Formula	Space group	Functional	Remark	Total-energy difference E − E_P212121 [meV atom⁻¹]
monogermane	Pmma	DFT-LDA	doubtful: it includes the strain energy of another functional's geometry	156.5
tellurium disulfide	P63/mmc	GGA-PBEsol	doubtful: it includes the strain energy of another functional's geometry	108.0